First-principles data

Compound & Space group & System & Functional & Remark & ∫(ρ↑ − ρ↓) dV over the atom's Voronoi cell [electrons] \\
\hline
HfZrO₄ & Pc, monoclinic & defect pair of a hydrogen interstitial and substitutional tantalum on the hafnium site (Hᵢ–Ta_Hf), polar orthorhombic phase, Hf and Zr in alternate (001) planes, charge +1, spin 1/2, about C1 symmetry, nucleus: Ta with 7 O at 2.01 to 2.31 Å, part of the defect and with the most spin & PBEsol on HSE06 geometries & this charge is never the stable one & 0.540 \\